Within HSE06, the Be_Al defect in corundum (aluminum oxide) (charge +2, spin 3/2, about C3 symmetry, nucleus: Al with 6 O at 1.83 to 2.00 Å, 1.9 Å from the atom with the most spin, mean of 3 alike) (remark: the isotropic part lacks core polarization) is found to have a principal ²⁷Al hyperfine value (smallest in size) of -7.31 MHz, a principal ²⁷Al hyperfine value (middle in size) of -8.56 MHz and a principal ²⁷Al hyperfine value (largest in size) of -8.93 MHz.

The (C_N + B_Al) complex in wurtzite aluminum nitride [P63mc] (charge +2, spin 1/2, about Cs symmetry, nucleus: Al with 3 N at 1.85 to 1.89 Å and 1 C at 2.33 Å, 2.33 Å from the atom with the most spin, mean of 2 alike) was studied in HSE06 (remark: the isotropic part lacks core polarization), where its principal ²⁷Al hyperfine value (smallest in size) equals 9.00 MHz, its principal ²⁷Al hyperfine value (middle in size) equals 9.61 MHz and its principal ²⁷Al hyperfine value (largest in size) equals 31.4 MHz.